| Compound | Symmetry | Case | Theory | Remark | Result |
|---|---|---|---|---|---|
| N₂SrTi | - | slab model of the (100) surface, approx. thickness 10 Å, Hf instead of the outermost Ti | HISS+SOC | - | electron affinity 1.19 eV |
| Bi₂CuTi₄ | C2/c | - | SOGGA | - | density of states within about 0.4 eV of the Fermi level 1.273 states/eV per atom |
| Hf₃MoV₈ | Cm | neutral hafnium vacancy (Vac_Hf) (next to 3 Hf, 1 Mo and 12 V), 36-site supercell | HISS | - | density of states within about 0.4 eV of the Fermi level 0.792 states/eV per atom |
| Al₂GaP₃ | P6₃mc | neutral gallium vacancy (V_Ga), 36-site supercell | PBEsol+SOC | doubtful: the moment doesn't fit the electron count, so bands are partly filled on this k-mesh | net spin moment of the cell 1.118 μB; largest spin moment on one atom 0.248 μB; largest orbital moment on one atom, in size 0.002 μB |
| MoNbS₂Se₂ | - | phosphorus substituting for sulfur (P_S) (next to 1 Mo and 2 Nb) in a sheet, 1/12 substitution | GFN1-xTB (tight binding) | - | density of states within about 0.4 eV of the Fermi level 0.613 states/eV per atom |
| ScZrTi2P2 | I4mm | neutral P vacancy (next to 4 Sc, 4 Ti and 1 Zr), 30-atom cell | mBEEF | - | density of states within about 0.4 eV of the Fermi level 0.737 states/eV per atom |
| AgW₇ | Cmmm | - | rev-vdW-DF2 | - | calculated band gap 0.00 eV |
| CaO₆Ta₂ | C2/m | - | TM | doubtful: it includes the strain energy of another functional's geometry | formation energy -3.01 eV per atom |
| InSiTe₃ | P3̄1m | rhenium substituting for silicon (Re_Si), 16.7% Re doping | LDA | doubtful | net spin moment of the cell 0.006 μB; largest spin moment on one atom 0.003 μB |
| MgSeTe₃Zn₃ | R3m | arsenic substituting for selenium (As_Se), 1/4 substitution | r²SCAN | - | calculated widest gap near the Fermi level 1.935 eV; calculated gap between filled and empty levels 0.000 eV |
| Mo₂V | I4/mmm | - | HSE06 | doubtful: it includes the strain energy of another functional's geometry | formation energy -0.14 eV per atom |
| I₅Na₄Tl | Immm | (010) face, 6.6 Å thick | HISS+SOC | - | electron affinity 2.22 eV |
| IrSc₄Zn₃ | P4/mmm | tantalum substituting for scandium (Ta_Sc), 1/16 substitution | PBEsol | - | substitution energy 1.17 eV |
| CdHg4ZnS6 | Cm | (010) surface, 18.4 Å film | HSE06 | - | calculated band gap 1.43 eV |
| AgMnPd₁₄ | P4/mmm | neutral palladium vacancy (V_Pd) (site 1 of 5), 32-site supercell | r²SCAN | - | density of states within about 0.4 eV of the Fermi level 1.114 states/eV per atom; spin polarisation near the Fermi level -17.12 %; net spin moment of the cell 16.67 μB; largest spin moment on one atom 4.309 μB |
| GdPt₂Si₂ | P4/nmm | (100) face, 4.2 Å thick | PBEsol | - | surface energy 1.57 J/m² |